Simulation summary

r²SCAN+rVV10 run on freestanding (001)-oriented tetragonal Hf₀.₅Zr₀.₅O₂ (P42/nmc) thin film with a thickness of 6 cation layers, 1 NH-for-O substitution(s) per 26 Å² surface cell on each side, layer-by-layer Hf/Zr ordering, indices of the 3.6 × 3.6 × 5.2 Å bulk cell (remark: not checked against measurements; it may have no barrier to the lower form; sensitive to the arrangement of H; only metastable) finished: magnitude of the vacuum potential step across the slab = 0.00 eV
LDA on r²SCAN+rVV10 geometries run on a free-standing (110) film of 8 cation layers cut from cubic (fluorite, Fm-3m) CeO2, with 2 NH3 taken up on each face per 42 Å² cell (remark: not checked against measurements; sensitive to the arrangement of H) finished: magnitude of the vacuum potential step across the slab = 0.01 eV